Simulation summary

| crystal | symmetry | experimental value | functional | calculated band gap [eV] |
|---|---|---|---|---|
| rhombohedral SbSe3Y | R3m | - | hybrid DFT (HSE06) | 1.32 |
| orthorhombic Ba3CeS7 | Imm2 | - | r²SCAN+rVV10 | 1.19 |
| chalcopyrite CuAlSe2 | I-42d | band gap = 2.65 eV (chalcopyrite, 110 K) | hybrid DFT (HSE06) | 2.30 |
| monoclinic AgBO4Zn2 | Pc | - | r²SCANh | 2.09 |
| tetragonal Ga10Sc11 | I4/mmm | - | DFT (r2SCAN) | 0.00 |
| alpha-Ga2O3 | R-3c | band gap = 5.1 eV (α, corundum) | hybrid DFT (HSE06) | 4.64 |
| B3 magnesium selenide | - | band gap = 4.05 eV (zinc blende, 300 K) | DD-RSH-CAM with spin-orbit coupling | 4.44 |
| monoclinic Be2HgSe3 | Cc | - | hybrid DFT (HSE06) | 2.57 |